YZrRu6B4 (Pmmm) by r2SCAN → elastic modulus c44 91.2 GPa, elastic modulus c55 127 GPa, elastic modulus c66 124 GPa
Ga3MnHf2 (P63/mmc) by r²SCAN with spin–orbit coupling → magneto-crystalline anisotropy energy density K_MCA 1.26 MJ/m³, E_MAE 0.78 meV per magnetic atom
RuTa (Pmma) by r2SCAN → mean atoms-in-molecules (AIM) charge on Ta 1.20 e, mean atoms-in-molecules (AIM) charge on Ru -1.20 e
Rb2AgC2O6 (C2/m) by r2SCAN → conduction-band effective mass 0.59 m_0
BiTl2SbTe4 (P2/m) by r²SCAN+rVV10 → average atomic basin volume of thallium from Bader analysis 31.3 Å³, average atomic basin volume of bismuth from Bader analysis 26.9 Å³, average atomic basin volume of antimony from Bader analysis 26.0 Å³, average atomic basin volume of tellurium from Bader analysis 39.1 Å³
Ir4MnTi3 (P4/mmm) by r2SCAN → mean atoms-in-molecules (AIM) charge on Ti 1.59 e, mean atoms-in-molecules (AIM) charge on Mn 0.88 e, mean atoms-in-molecules (AIM) charge on Ir -1.41 e
Mo3W3Nb2 (Immm) by r2SCAN → absorption cross section per particle volume (C_abs/V) for a small sphere immersed in water, 400 to 700 nm 11 μm²/μm³, absorption cross section per particle volume (C_abs/V) for a small sphere immersed in water, 700 to 1350 nm 4.0 μm²/μm³
Ba3YFe2O8 (P-3m1) by r2SCAN → average spin moment ms per Fe site including the moments it induces 4.48 Bohr magnetons
InCa2Ge2 (P4/mbm) by r2SCAN → computed Eg 0.00 eV
CrGaMgS4 (Imma) by r2SCAN → normalized first moment of the occupied S 3p projected density of states about the VBM -2.38 eV
Sm3SbO7 (Cmcm) by HSE06 (remark: 4f levels left out) → computed min. direct gap 4.86 eV, computed Eg (with SOC) 4.54 eV, computed spin-orbit-corrected direct band-gap energy 4.85 eV
CaPbCdCl6 (P-31c) by HSE06 → computed Eg 4.71 eV
Ga3PdMg2 (P63/mmc) by r2SCAN → formation energy per atom -0.39 eV atom⁻¹
CoY4Se3 (P2/c) by r2SCAN → mean atoms-in-molecules (AIM) charge on Y 1.68 e, mean atoms-in-molecules (AIM) charge on Co -2.28 e, mean atoms-in-molecules (AIM) charge on Se -1.48 e
ZrRhPdGa (F-43m) by r2SCAN → average atomic basin volume of zirconium from Bader analysis 12.6 Å³, average atomic basin volume of rhodium from Bader analysis 19.4 Å³, average atomic basin volume of palladium from Bader analysis 18.2 Å³, average atomic basin volume of gallium from Bader analysis 14.0 Å³
CaEu2TaO6 (P21/c) by r2SCAN → average volume per atom 13.7 Å^3/atom